Computed values

Formula & Space group & Method & Result \\
\hline
K4PoSe & P4/mmm & r²SCAN shifted to the HSE06 gap with spin–orbit coupling & ordinary-ray index of refraction at a wavelength of 589 nm 2.12; index of refraction for c-polarized light (589 nm) 2.19 \\
RbBiCr4O14 & P21/c & DFT-r2SCAN & electron effective mass m* 13.00 m₀ \\
Y4Rh3 & R-3m & DFT-r2SCAN & formation energy per atom -0.8 eV per atom \\
CaAu(SeO3)2 & C2/c & DFT-r2SCAN & formation energy relative to the convex hull 88 meV per atom; cohesive energy of the solid 3.97 eV per atom; D_calc 5.31 g cm⁻³; formation energy per atom including spin-orbit coupling -1.210 eV per atom \\
MnSc3N4 & Cmmm & DFT-r2SCAN & formation energy per atom -1.7 eV per atom \\
La2Pd4ZnAs3 & P-4m2 & DFT-r2SCAN & mean ε2 over 800–2500 nm (interband only, no Drude term) 28 \\
IrAsBr2 & P3m1 & DFT-HSE06 & calculated band gap 2.3 eV \\
Be2(BO3)I & R-3c & DFT-r2SCAN & effective mass of conduction electrons within the a–b plane 1.3 m₀; me* along c 2.1 m₀ \\
Zr7Sn & Fm-3m & DFT-r2SCAN & Zr–Sn nearest-neighbor distance 3.18 Å; nearest-neighbour Zr–Zr distance 3.18 Å \\
Ca3MgCu3 & P21/m & DFT-r2SCAN & Ca 3d partial density of states at the Fermi level per eV per Ca atom 0.50; Cu 3d partial density of states at the Fermi level per eV per Cu atom 0.058 \\
W2Mo3Si3 & Ibam & DFT-r2SCAN & cell volume per atom 14 Å^3/atom \\
SrYSb & I4/mmm & r²SCAN+rVV10 & Drude plasma frequency 2.53 eV; root-mean-square Fermi velocity 3.74 ×10⁵ m/s; figure of merit ρ0λ 32.3 ×10⁻¹⁶ Ω m²; smallest intraband plasma frequency 1.06 eV; ħω_p (max) 3.00 eV; resistivity × MFP along the best axis 23.5 ×10⁻¹⁶ Ω m² \\